We ran optB86b-vdW on r2SCAN geometries on Cr diffusion via vacancies in Nb2N (P-31m) (on the Nb sublattice, in a pair with one Nb vacancy) and found that its magnetic moment of Cr (at the transition state) is 0 μB.